Formula; Space group; Case; Functional; Cutoff frequency for 50% of the phonon heat transport in 100 nm grains [cm-1]; Cutoff frequency for 90% of the phonon heat transport in 100 nm grains [cm-1]
strontium calcium selenide Sr₅CaSe₆; C2/m; evaluated at temperature T = 300 K; r2SCAN+rVV10; 76; 123
LiSrBO₃; P2₁/c; evaluated at temperature T = 600 K; r2SCAN meta-GGA; 63; 137